CaPd<sub>3</sub>P (001) surface (No. 129)
functional: the study of adsorption in the RPA (on RPBE's orbitals and structures)
energy of CO on one atom less that at its best other site, in the RPA: -0.51 eV

aluminum tantalate (No. 13)
functional: HSE06
calculated band gap: 5.31 eV

VSi28C3 (I-43m)
functional: B3LYP
density: 2.44 g/cm³
energy above competing phases: 287 meV/atom

Ca<sub>3</sub>Bi<sub>2</sub>O<sub>7</sub> (010) surface (No. 36)
functional: r2SCAN+rVV10
surface energy: 0.83 J/m2

ScSbS<sub>3</sub> (No. 62)
functional: derived from HSE06, and from the study of doping limits (r2SCAN+rVV10, against HSE06's band edges)
span between the two doping limits: 1.25 eV

Ba<sub>2</sub>Zn<sub>6</sub>Si<sub>3</sub> (No. 189)
functional: r2SCAN
shear modulus: 35 GPa
Young's modulus: 88 GPa

W<sub>7</sub>Sb(P<sub>2</sub>O<sub>7</sub>)<sub>8</sub> (No. 2)
functional: r2SCAN+U
density: 4.42 g/cm³
energy above competing phases: 15 meV/atom

SrGaSn (P63/mmc)
functional: r2SCAN
net magnetic moment: 0.00 μB/atom

ZrNiGa (P-62m), (10-11) surface
functional: RPA, on RPBE's structures
adsorption energy of CO in the RPA: -2.46 eV

ScRh<sub>2</sub>Tl (110) surface (No. 225)
functional: r2SCAN
work function: 4.15 eV

ordered Hf<sub>0.75</sub>Zr<sub>0.25</sub>O<sub>2</sub> (1-11) surface (No. 1)
functional: r2SCAN+rVV10
remark: may be polar
surface energy: 1.90 J/m2

LaHfN<sub>2</sub> (No. 166), neutral vacancy on the N sublattice, N-rich
functional: r2SCAN
formation energy: 3.83 eV

ordered Hf<sub>0.75</sub>Zr<sub>0.25</sub>C (No. 221)
functional: r2SCAN
density: 11.09 g/cm³
energy above competing phases: 3 meV/atom
cohesive energy: 8.00 eV/atom
states at Fermi level: 0.12 per eV per atom

MgZr<sub>4</sub>N<sub>5</sub> (No. 87)
functional: r2SCAN
energy of the cheapest swap of two unlike atoms: 0.29 eV

NaSi<sub>2</sub>N<sub>3</sub> (No. 36)
functional: HSE06
calculated band gap: 5.77 eV

TlTaWO6 (Ima2)
functional: r2SCAN+rVV10
density-of-states mass of the electrons: 3.05 mₑ
density-of-states mass of the holes: 11.01 mₑ
electrons' least distance to the next band, among the states near their edge: 0.07 eV
electron mass in the lightest direction: 1.75 mₑ
electron mass in the heaviest direction: 3.20 mₑ
distance from the electrons' edge to the other spin's: 0.00 eV